First-principles data

Compound; Symmetry; Case; measured; Functional; Remark; Result
NaInPH; P63mc; -; -; HSE06; -; calculated E_g^dir 2.354 eV
rhombohedral barium titanate; R3m, #160; -; BaTiO3 (tetragonal, P4mm): smallest direct gap 3.13 eV (single crystal, 298 K, from k^2 extrapolation, optical absorption edge); DD-RSH-CAM; -; calculated E_g^dir 5.456 eV
Sr2ZnO2Cl2; C2/m; -; -; DD-r2SCANH; -; calculated E_g^dir 7.032 eV
Zn4MgSTe4; I-4m2, #119; +3% axial strain in the [110] direction; -; HSE06; -; "calculated E_g^dir 2.148 eV; strain energy 3.061 meV atom⁻¹; uniaxial normal stress (compression negative) 1.301 GPa"
SnPb3S2Se2; Pmm2, #25; +1% axial strain in the [100] direction; -; HSEsol; -; calculated E_g^dir 0.307 eV
BaPb2Te3; P-3m1; -0.5% biaxial strain in the (0001) plane; -; DD-r2SCANH; -; "calculated E_g^dir 1.862 eV; median optical excitation energy 3.463 eV"
C2Cl16Si6; P-1, #2; at a pressure of 4.5 GPa; -; HSE06+D3; -; calculated E_g^dir 5.821 eV
tetragonal WO3; P4/ncc; -; WO3 (P21/c): smallest direct gap 3.5 eV (direct optical gap, photoelectrochemical); HSE06; doubtful: the cell's symmetry or starting geometry may have kept it from a lower structure; "calculated E_g^dir 1.699 eV; median optical excitation energy 5.757 eV"